DFT results

Calculations on Co2S (Cmcm) with r2SCAN+D3(BJ) yield a length of lattice vector a of 3.361 angstrom, a b of 13.71 angstrom, a c-axis length of 3.519 angstrom, a volumetric mass density of 6.140 g/cm3, an average nearest-neighbor distance of 2.148 angstrom and a shortest S–X distance (X in the first shell) of 2.141 angstrom.
Experimentally, YN (Fm-3m) has a = 4.877 Å (NaCl type, 296 K) and a density of 5.89 g/cm³ (X-ray density). With HSE06, we obtain for rock salt YN a length of lattice vector a of 4.882 angstrom, a volumetric mass density of 5.876 g/cm3, an average nearest-neighbor distance of 2.441 angstrom, a shortest N–X distance (X in the first shell) of 2.441 angstrom and a distance from N to its farthest first-shell neighbor of 2.441 angstrom.
Calculations on NbCo5 (Cmmm) (no spin) with PBEsol yield a length of lattice vector a of 3.535 angstrom, a b of 10.58 angstrom, a c-axis length of 3.531 angstrom, a volumetric mass density of 9.748 g/cm3 and an average nearest-neighbor distance of 2.428 angstrom.
With PBEsol, we obtain for Co2Pt2Ni (Imm2) a length of lattice vector a of 2.633 angstrom, a b of 3.561 angstrom, a c-axis length of 13.31 angstrom, a volumetric mass density of 15.08 g/cm3, an average nearest-neighbor distance of 2.456 angstrom and a shortest Ni–X distance (X in the first shell) of 2.366 angstrom.